r2SCAN run on TiCo2InN (space group P4/mmm, #123) (remark: doubtful) finished: energy of mixing from Ti3InN and Co3InN in the Pm-3m structure = -24.14 meV/atom